Simulation summary

We ran r2SCAN on tetragonal Y$_3$Rh$_2$Ir (space group P4/mmm, no. 123) and found that its site moments (Ir) is 0.23 μB. We ran r2SCAN on Sc2AgAl3 (space group Fmmm) and found that its mean Bader charge (Sc) is 1.42 e, its mean Bader charge (Ag) is -1.90 e and its mean Bader charge (Al) is -0.31 e. We ran r2SCAN on orthorhombic Ba$_3$Pd$_2$Al$_9$ (space group Immm, no. 71) and found that its interband ε2 (3 eV) is 12 and its interband ε2 (5 eV) is 6.0. We ran r2SCAN on cubic TiCoRuSn (space group F$\bar{4}$3m, no. 216) and found that its permittivity at 633 nm (ε1) is 20 and its permittivity at 633 nm (ε2) is 11. When orthorhombic YRhPt$_4$ (space group Cmmm, no. 65) is calculated with r2SCAN, the plasma frequency is 4.90 eV, the rms Fermi velocity is 5.45 ×10⁵ m/s, the resistivity times mean free path is 12.0 ×10⁻¹⁶ Ω m², the lowest plasma frequency is 4.31 eV, the highest plasma frequency is 5.76 eV and the resistivity times mean free path along best axis is 8.45 ×10⁻¹⁶ Ω m². We ran r2SCAN+U on Ba4Sn3VO12 (space group I4/mmm) and found that its Curie Weiss temperature is -0.38 K. When Y4CuTe2Se (space group P2/m) is calculated with r2SCAN+rVV10, the field gradient Vzz (Cu) is -4.41 ×10²¹ V/m², the field gradient's asymmetry (Cu) is 0.80, the quadrupole coupling size (Cu) is 23.5 MHz, the highest NQR line (Cu) is 12.9 MHz, the field gradient Vzz (Se) is -1.78 ×10²¹ V/m² and the field gradient's asymmetry (Se) is 0.44. When orthorhombic CaAl$_2$Se$_4$ (space group Cccm, no. 66) is calculated with r2SCAN+rVV10, the mean Bader basin volume (Ca) is 15.0 Å³, the mean Bader basin volume (Al) is 5.9 Å³ and the mean Bader basin volume (Se) is 36.5 Å³.